Calculated properties

amorphous SiO2 with 4.1 OH per nm², full inhibitor layer of pyridine (bound by pyridine → pyridine*), 1.45 nm² cell, 2.1 molecules per nm² by r2SCAN+rVV10 (remark: one more molecule would fit; one patch of a glass that a learned potential made; the slab has a lower form; this layer may not form) => mean Bader charge of a molecule's largest adsorbed fragment 0.08 e, change in the cell's dipole moment from the uninhibited surface (positive if its positive end points outward) 1.01 e Å